Simulation summary

An Ag_Cu center (site 1 of 2) in Sr2Cu3O5 in Cmmm, #65 (1 out of 12) was studied in GAM, where its D(E) averaged from about 0.4 eV below to about 0.4 eV above EF equals 0.280 states/eV per atom.
A neutral V_Sr center in SrAuZn2Sn in I4mm, #107 (25 atoms per supercell) was studied in r2SCAN, where its D(E) averaged from about 0.4 eV below to about 0.4 eV above EF equals 0.378 states/eV per atom.
Within r2SCAN-L, a neutral C_i center in Zr2NiAu3Al2 in P3m1, #156 (32 atoms per supercell) is found to have a D(E) averaged from about 0.4 eV below to about 0.4 eV above EF of 0.422 states/eV per atom.
NiCo2Te4 in I4_1/amd, #141 was studied in HSE06, where its D(E) averaged from about 0.4 eV below to about 0.4 eV above EF equals 0.314 states/eV per atom.
Ba3In5 in P6_3/mmc, #194 was studied in TM, where its D(E) averaged from about 0.4 eV below to about 0.4 eV above EF equals 0.566 states/eV per atom.
W2Ir5Pt in Amm2, #38 was studied in r2SCAN, where its D(E) averaged from about 0.4 eV below to about 0.4 eV above EF equals 0.635 states/eV per atom.
Within PBEsol, HfIrCoIn in F-43m, #216 is found to have a D(E) averaged from about 0.4 eV below to about 0.4 eV above EF of 0.473 states/eV per atom, a spin polarisation near the Fermi level of 23.21 % and a maximum local spin moment of 0.979 μ_B.
Within PBEsol, a neutral Au_Ca center in CaAuAl in P31m, #157 (27 atoms per supercell) is found to have a D(E) averaged from about 0.4 eV below to about 0.4 eV above EF of 0.508 states/eV per atom.
Within r2SCAN+D3(BJ), Zr3S2Te4 in P3m1 is found to have a D(E) averaged from about 0.4 eV below to about 0.4 eV above EF of 0.228 states/eV per atom.
A neutral Ti vacancy in Ti2AlC in R-3m (28-atom cell) was studied in LDA, where its D(E) averaged from about 0.4 eV below to about 0.4 eV above EF equals 0.555 states/eV per atom.
Within HISS, a neutral P_Te center (site 2 of 2) in La4SnPTe2 in P2/m, #10 (32 atoms per supercell) is found to have a D(E) averaged from about 0.4 eV below to about 0.4 eV above EF of 0.246 states/eV per atom.
A neutral V_N center in Ba2IrAgN in P4/mmm, #123 (30 atoms per supercell) was studied in MVS, where its D(E) averaged from about 0.4 eV below to about 0.4 eV above EF equals 0.451 states/eV per atom.
A neutral V_Pt center (site 1 of 2) in HfTiPt2Se8 in P2/m, #10 (24 atoms per supercell) was studied in rev-vdW-DF2, where its D(E) averaged from about 0.4 eV below to about 0.4 eV above EF equals 0.396 states/eV per atom.
Ti5Ta in P2/m was studied in HSE06, where its D(E) averaged from about 0.4 eV below to about 0.4 eV above EF equals 1.051 states/eV per atom.
A neutral Al-on-C antisite (next to 6 W) in NbWAlC in P-3m1 (32-atom cell) was studied in HSE06, where its D(E) averaged from about 0.4 eV below to about 0.4 eV above EF equals 0.307 states/eV per atom.
A Hf_Y center (15-fold site) in Y3Pd2Si3 in P2_1/m, #11 (1 out of 12) was studied in r2SCAN, where its D(E) averaged from about 0.4 eV below to about 0.4 eV above EF equals 0.416 states/eV per atom.
A neutral V_C center in Ti2CGe MAX phase in P6_3/mmc, #194 (32 atoms per supercell) was studied in PBEsol, where its D(E) averaged from about 0.4 eV below to about 0.4 eV above EF equals 0.493 states/eV per atom.
Within PBEsol, Sb substituting for Ge in FeGe2 in I4/mcm (1 in 16) is found to have a D(E) averaged from about 0.4 eV below to about 0.4 eV above EF of 0.600 states/eV per atom, a spin polarisation near the Fermi level of -31.45 %, a M_tot per cell of 8.464 μ_B and a maximum local spin moment of 1.240 μ_B.
Within WC, a neutral Se_i center in Sc6Te2Se in C2/m, #12 (27 atoms per supercell) is found to have a D(E) averaged from about 0.4 eV below to about 0.4 eV above EF of 0.823 states/eV per atom.
A Re_Al center (site 2 of 3) in WAl5 in P6_322, #182 (doped with 10% rhenium) was studied in SCAN, where its D(E) averaged from about 0.4 eV below to about 0.4 eV above EF equals 0.339 states/eV per atom.
Within r2SCAN+SOC, Ru3CoAl4 in P4/mmm, #123 is found to have a D(E) averaged from about 0.4 eV below to about 0.4 eV above EF of 0.644 states/eV per atom.
A Pb_Sb center in Ti5CuSb3 in P6_3/mcm, #193 (1 out of 12) was studied in PBEsol, where its D(E) averaged from about 0.4 eV below to about 0.4 eV above EF equals 0.758 states/eV per atom.
Within SOGGA, InTe in Fm-3m, #225 is found to have a D(E) averaged from about 0.4 eV below to about 0.4 eV above EF of 0.417 states/eV per atom.
A neutral Vac_S center (site 4 of 4) in W2VSnS8 in Imm2, #44 (24 atoms per supercell) was studied in rVV10, where its D(E) averaged from about 0.4 eV below to about 0.4 eV above EF equals 0.179 states/eV per atom, its spin polarisation near the Fermi level equals 43.05 %, its M_tot per cell equals 1.66 μ_B and its maximum local spin moment equals 0.886 μ_B.
Within r2SCAN+SOC, a neutral Rh-on-V antisite in V2RhC in P63/mmc (32-atom cell) is found to have a D(E) averaged from about 0.4 eV below to about 0.4 eV above EF of 0.696 states/eV per atom.
An Au_Y center in YB6 in Pm-3m, #221 (1 out of 4) was studied in MN12-L, where its D(E) averaged from about 0.4 eV below to about 0.4 eV above EF equals 0.127 states/eV per atom.
Within r2SCAN+D3(BJ), a neutral Pt interstitial in HfNbPtS6 in P3m1 (36-atom cell) is found to have a D(E) averaged from about 0.4 eV below to about 0.4 eV above EF of 0.255 states/eV per atom.
An Ag_Pt center (site 2 of 2) in Ti2MnFePt2Ga2 in P-4m2, #115 (1 out of 8) was studied in r2SCAN (remark: doubtful), where its D(E) averaged from about 0.4 eV below to about 0.4 eV above EF equals 0.681 states/eV per atom, its spin polarisation near the Fermi level equals -24.20 %, its M_tot per cell equals 19.02 μ_B and its maximum local spin moment equals 3.907 μ_B.
A neutral H_i center in Y4Pd3Ge in Pmm2, #25 (32 atoms per supercell) was studied in MS1, where its D(E) averaged from about 0.4 eV below to about 0.4 eV above EF equals 0.624 states/eV per atom.
Within r2SCAN, AgCu2O4 in C2/c is found to have a D(E) averaged from about 0.4 eV below to about 0.4 eV above EF of 0.371 states/eV per atom.
Within HSE06, EuCu2Al in C2/m, #12 is found to have a D(E) averaged from about 0.4 eV below to about 0.4 eV above EF of 0.427 states/eV per atom, a spin polarisation near the Fermi level of 3.08 % and a maximum local spin moment of 6.968 μ_B.
Within TM, a neutral W vacancy (10-fold site) in W2B3 in Imm2 (25-atom cell) is found to have a D(E) averaged from about 0.4 eV below to about 0.4 eV above EF of 0.237 states/eV per atom.